Computed values

1. Ca5Cu4 (No. 14): r²SCAN Ca 3d PDOS at EF (states/eV/Ca atom) 0.43, Cu 3d PDOS at EF (states/eV/Cu atom) 0.044
2. InPa2Se6 (No. 12): r²SCAN+rVV10 In 5s PDOS at EF (states/eV/In atom) 0.040, In 5p PDOS at EF (states/eV/In atom) 0.012, Pa 6d PDOS at EF (states/eV/Pa atom) 0.062, Pa 5f PDOS at EF (states/eV/Pa atom) 1.11, Se 4p PDOS at EF (states/eV/Se atom) 0.025
3. Zr8CO3 (C2/m): r²SCAN Zr 4d PDOS at EF (states/eV/Zr atom) 0.73, C 2p PDOS at EF (states/eV/C atom) 0.23, O 2p PDOS at EF (states/eV/O atom) 0.071
4. Sc4GaO (No. 63): r²SCAN Sc 3d PDOS at EF (states/eV/Sc atom) 0.85, Ga 4s PDOS at EF (states/eV/Ga atom) 0.011, Ga 4p PDOS at EF (states/eV/Ga atom) 0.083, O 2p PDOS at EF (states/eV/O atom) 0.049
5. ordered YTe0.5S0.5 (No. 160): r²SCAN+rVV10 Y 4d PDOS at EF (states/eV/Y atom) 0.15, Te 5s PDOS at EF (states/eV/Te atom) 0.002, Te 5p PDOS at EF (states/eV/Te atom) 0.014, S 3p PDOS at EF (states/eV/S atom) 0.011
6. Ba3Bi4 (No. 63): r²SCAN+rVV10 Ba 5d PDOS at EF (states/eV/Ba atom) 0.14, Bi 6s PDOS at EF (states/eV/Bi atom) 0.021, Bi 6p PDOS at EF (states/eV/Bi atom) 0.23
7. La2Ni3Cu (No. 69): r²SCAN La 5d PDOS at EF (states/eV/La atom) 0.58, La 4f PDOS at EF (states/eV/La atom) 0.042, Ni 3d PDOS at EF (states/eV/Ni atom) 0.37, Cu 3d PDOS at EF (states/eV/Cu atom) 0.092
8. Rh2CoSn (I4/mmm): r²SCAN Rh 4d PDOS at EF (states/eV/Rh atom) 0.42, Co 3d PDOS at EF (states/eV/Co atom) 0.23, Sn 5s PDOS at EF (states/eV/Sn atom) 0.016, Sn 5p PDOS at EF (states/eV/Sn atom) 0.19
9. La5PdGa2 (No. 55): r²SCAN La 5d PDOS at EF (states/eV/La atom) 1.06, La 4f PDOS at EF (states/eV/La atom) 0.12, Pd 4d PDOS at EF (states/eV/Pd atom) 0.19, Ga 4s PDOS at EF (states/eV/Ga atom) 0.027, Ga 4p PDOS at EF (states/eV/Ga atom) 0.66
10. Pd3Au2 (P21/m): r²SCAN Pd 4d PDOS at EF (states/eV/Pd atom) 1.53, Au 5d PDOS at EF (states/eV/Au atom) 0.34
11. Ti3IrPd2 (No. 123): r²SCAN Ti 3d PDOS at EF (states/eV/Ti atom) 1.29, Ir 5d PDOS at EF (states/eV/Ir atom) 0.33, Pd 4d PDOS at EF (states/eV/Pd atom) 0.29
12. Ta2CoB2 (No. 71): r²SCAN Ta 5d PDOS at EF (states/eV/Ta atom) 0.41, Co 3d PDOS at EF (states/eV/Co atom) 0.86, B 2p PDOS at EF (states/eV/B atom) 0.087
13. CaMnRuO6 (No. 149): r²SCAN+U Ca 3d PDOS at EF (states/eV/Ca atom) 0.047, Mn 3d PDOS at EF (states/eV/Mn atom) 0.097, Ru 4d PDOS at EF (states/eV/Ru atom) 1.63, O 2p PDOS at EF (states/eV/O atom) 0.43
14. Ba4Sn2F (No. 139): r²SCAN Ba 5d PDOS at EF (states/eV/Ba atom) 0.30, Sn 5s PDOS at EF (states/eV/Sn atom) 0.008, Sn 5p PDOS at EF (states/eV/Sn atom) 1.24, F 2p PDOS at EF (states/eV/F atom) 0.007
15. Hf4BiSbAs2 (No. 187): r²SCAN Hf 5d PDOS at EF (states/eV/Hf atom) 0.43, Bi 6s PDOS at EF (states/eV/Bi atom) 0.006, Bi 6p PDOS at EF (states/eV/Bi atom) 0.035, Sb 5s PDOS at EF (states/eV/Sb atom) 0.004, Sb 5p PDOS at EF (states/eV/Sb atom) 0.031, As 4s PDOS at EF (states/eV/As atom) 0.001
16. Y12Cu6Sn (Im-3): r²SCAN Y 4d PDOS at EF (states/eV/Y atom) 0.90, Cu 3d PDOS at EF (states/eV/Cu atom) 0.10, Sn 5s PDOS at EF (states/eV/Sn atom) 0.013, Sn 5p PDOS at EF (states/eV/Sn atom) 0.19